{"compound": "monoclinic ordered In₀.₁₂₅Al₀.₈₇₅N", "space_group": "Cm", "system": "substitutional palladium impurity at the aluminum site, alloy with ordered site occupancy, 2a crystallographic site with 4 adjacent nitrogen atoms, 1.91 Å away on average", "method": "HSE06 hybrid DFT", "emission FWHM at 300 K for electron capture in charge state 0 [eV]": 0.51}